Calculated properties

| Formula | Case | Functional | Remark | Activation energy E_a measured from the adsorbed state [eV] | E_TS relative to the separated reactants [eV] | Reverse barrier from the adsorbed products [eV] | Effective barrier with desorption included (largest climb from any state to a later one along the reaction path) [eV] |
|---|---|---|---|---|---|---|---|
| hydroxylated α-cristobalite SiO2(101) (single silanols, 4.9 OH/nm²) | reaction O-Sn(tBu)(NMe2)2* + H2O → O-Sn(tBu)(NMe2)(OH)* + HNMe2 (co-reactant's ligand exchange; following O-H* + Sn(tBu)(NMe2)3 → O-Sn(tBu)(NMe2)2* + HNMe2; the grafted Sn is bonded to one O of the surface), 1.63 nm² cell | HSE06-D3(BJ)//r²SCAN+rVV10 with a CCSD(T) cluster correction | r2SCAN+rVV10 missed its lab check on barriers | 0.40 | -0.27 | 0.31 | 0.67 |